DFT results

We ran MACE-MPA-0 (machine-learned potential) on the (101) surface of Fe5Pt3Pd2 (P4/mmm) (10.6 Å film) and found that its surface energy is 1.94 J/m².

We ran PET-OMat-S (machine-learned potential) on Pd₄Ag(101̄1) surface (R3̄m) (film 4.8 angstroms in thickness) and found that its surface energy is 1.39 J/m².